crystal	symmetry	system	method	remark	result
rhombohedral AlBN2	R3m, rhombohedral	(11-20) face, 5.7 Å film	sX-LDA	-	theoretical band gap Eg 3.47 eV
monoclinic Rb2AcLaS4	P2/m, monoclinic	P substituting for S (P_S) (next to 2 Ac, 1 La and 3 Rb), 1 in 16	optB88-vdW	doubtful: the result may have an error that comes from the set-up or the analysis	maximum site-projected spin moment 0.301 Bohr magnetons